Calculations on ZrSn₃S₈ in P3m1, no. 156 with rev-vdW-DF2 yield an average electron effective mass of 0.48 mₑ.

Calculations on Rb₃NbO₄ in I-42m, no. 121 (under biaxial strain of +4.5% in the (100) plane, other dimensions fixed) with PBEsol yield an average electron effective mass of 0.60 mₑ.

Calculations on Cs2Hg2Br2I3Cl in Pm (+0.8% uniaxial strain along [001]) with PBEsol yield an average electron effective mass of 0.56 mₑ.

With r2SCAN, we obtain for Ba₂La₂O₅ in P4/mmm, no. 123 an average electron effective mass of 0.45 mₑ.

Calculations on BeZnSiGeAs₄ in P1, no. 1 with PBEsol yield an average electron effective mass of 0.32 mₑ.

Calculations on CaBiSe₂Br in C2/m, no. 12 (under biaxial strain of +1.5% in the (001) plane, other dimensions fixed) with r2SCAN yield an average electron effective mass of 0.32 mₑ.

Calculations on Cs₄K₂SbP in P-6m2, no. 187 with PBEsol (remark: doubtful: the gap is so narrow that the bands may be inverted) yield an average electron effective mass of 0.16 mₑ.

Calculations on In₂Al₅P₃As₄ in R3m, no. 160 (at p = 1 GPa) with EV93 yield an average electron effective mass of 0.38 mₑ.

With r2SCAN, we obtain for Sr2ScNbO6 in I4/m (remark: doubtful) an average electron effective mass of 0.79 mₑ.

Calculations on Na₂NbVS₄ in P-6m2, no. 187 with LDA (remark: doubtful: the result may have an error that comes from the set-up or the analysis) yield an average electron effective mass of 0.82 mₑ.

Calculations on Rb2AgNbO4 in I-42m with PBEsol yield an average electron effective mass of 0.58 mₑ.

With LDA, we obtain for Pb₂SnSiP₄ in I-4, no. 82 (remark: doubtful: it relaxed to a cell whose proportions differ from the given one's by over 8%) an average electron effective mass of 0.19 mₑ.

Calculations on SrAg₂SiO₃Se in P1, no. 1 with r2SCAN yield an average electron effective mass of 0.27 mₑ.

Calculations on Li₂HCl in R-3m, no. 166 (+3% equibiaxial strain in (0001)) with PBEsol yield an average electron effective mass of 0.47 mₑ.

With r2SCAN, we obtain for Ta3N5 in Cmcm (+1.5% uniaxial strain along [001]) an average electron effective mass of 0.44 mₑ.

With r2SCAN+D3(BJ), we obtain for SrMn₂O₈ in P-3m1, no. 164 an average electron effective mass of 1.75 mₑ.